{"formula": "SnGe3", "sg": "Pmn21", "xc": "r2SCAN+SOC", "remark": "doubtful", "electronic DOS in a window of about ±0.2 eV centered on the Fermi energy [states/eV per atom]": 0.030}
{"formula": "NbWSe₄", "sg": "Cm", "case": "2D slab, 1L", "xc": "r2SCAN+SOC", "electronic DOS in a window of about ±0.2 eV centered on the Fermi energy [states/eV per atom]": 0.521}
{"formula": "TiReSi", "sg": "P-62m", "case": "(10-10) surface, 13.7 Å film", "xc": "r2SCAN meta-GGA", "electronic DOS in a window of about ±0.2 eV centered on the Fermi energy [states/eV per atom]": 0.520}
{"formula": "MnRuP₂(1 0 0) surface", "sg": "Pmn2₁", "case": "5.9 Å thin film", "xc": "DFT (PBEsol)", "remark": "doubtful", "electronic DOS in a window of about ±0.2 eV centered on the Fermi energy [states/eV per atom]": 1.195}